Simulation summary

Compound; Case; Method; Remark; Initial-state contribution to the O 1s binding energy shift from the average over O atoms in the defect-free film [eV]; O 1s binding energy shift without final-state effects, relative to the same atom in the absence of the defect [eV]
low-density amorphous InGaZnO4 (5.53 g/cm³); "O atom (bonded to 1 In, 1 Ga and 2 Zn; 3.10 Å from the defect) at interstitial H (charge -1; as a hydroxyl; nearest metals Ga at 2.4 Å, Zn at 2.5 Å, In at 3.1 Å, Ga at 3.4 Å and Zn at 3.6 Å)"; DFT (r2SCAN); "not checked against measurements; a learned potential made the glass; metals trap two of the electrons, and in HSE06 such forms are almost never as stable as charge +1; includes a lasting rearrangement of the glass; without the cell's charged background, about 0.2 eV higher per unit of positive charge; with the core hole its sign may differ"; 0.09; -0.41